Simulation summary

At the GGA-PBE level, a (10-10)-oriented rhombohedral ZrTaB2 surface (space group R-3m, No. 166) (5.8 Å film) shows a calculated E_gap of 0.00 eV.

Measurements on Li3Sb (P63/mmc) find a band gap of 1.0 eV (α, Na3As type, thermal gap, approximate). According to PW91, α-trilithium antimonide has a calculated E_gap of 0.53 eV.

At the r²SCAN level, a (110)-oriented ferroelectric sodium nitrite surface (8.9 Å film) shows a specific surface energy of 0.17 J m⁻².

At the PBEsol+D3(BJ) level, the neutral gallium vacancy (V_Ga) (site 2 of 2) in monoclinic CaGa4O7 (space group C2/c, No. 15) (24-atom cell) shows a total magnetic moment per cell of 3 μB and a largest on-site spin moment of 0.455 μB.

According to GGA-PBEsol, the neutral arsenic vacancy (V_As) (site 4 of 6) in trigonal GaAlAs2 (space group P3m1, No. 156) (48-atom cell) has an average outward movement of the atoms coordinating the defect site of -0.235 Å and a maximum change in position of a host atom of 0.631 Å.

According to GGA-PBEsol, the (010) facet of scotlandite (lead sulphite) (5.3 Å film) has an IP of 6.19 eV.

At the GGA-PBEsol level, monoclinic Nb5Te2S2 (space group C2/m, No. 12) shows an electronic density of states near the Fermi level (within about 0.4 eV) of 0.568 states/eV per atom.

At the GGA-PBEsol level, a neutral niobium antisite on the tantalum site (Nb_Ta) in trigonal TaNbN (space group P3m1, No. 156) (27-atom cell) shows an electronic density of states near the Fermi level (within about 0.4 eV) of 0.430 states/eV per atom.